We ran PET-OMat-S (machine-learned potential) on a Se-for-C substitution (site 1 of 2) in W₂C in P3̄1m (1/9 substitution) and found that its substitution energy E_sub is 4.63 eV.

We ran DFT-HSE06 on an In-for-Pb substitution (site 1 of 2) in Pb₇SnS₈ in I4/mmm (1/14 substitution) (remark: doubtful: it includes the strain energy of another functional's geometry) and found that its substitution energy E_sub is 0.59 eV.

When a Cd-for-In substitution in InGa₅BAs₇ in R3m (1/4 substitution) is calculated with N12 (remark: doubtful: it includes the strain energy of another functional's geometry), the substitution energy E_sub is 0.54 eV.

We ran PET-OMat-S (machine-learned potential) on Ta substituting for W in Nb4W2RuCu in R-3m (1 in 8) and found that its substitution energy E_sub is 0.07 eV.

When a Cd-for-Al substitution (next to 7 Al and 5 W) in W₂MoAl₈ in C2/m (1/24 substitution) is calculated with SevenNet-0 (machine-learned potential) (remark: doubtful: it relaxed to a cell whose proportions differ from the given one's by over 8%), the substitution energy E_sub is 1.51 eV.

We ran DFT-PBEsol on Te substituting for Ge in cubic antiperovskite Ca3GeO in Pm-3m (1 in 8) (remark: doubtful: it includes the strain energy of another functional's geometry) and found that its substitution energy E_sub is -0.37 eV.

We ran DFT-r2SCAN on a Fe-for-Al substitution (site 3 of 8) in Ti₂TaMoAl₈ in Pmm2 (1/16 substitution) (remark: doubtful: it includes the strain energy of another functional's geometry) and found that its substitution energy E_sub is 0.31 eV.

We ran SCAN+rVV10 on In substituting for Cd (site 7 of 8) in Cd8SSe7 in P3m1 (1 in 24) (remark: doubtful: it includes the strain energy of another functional's geometry) and found that its substitution energy E_sub is 0.87 eV.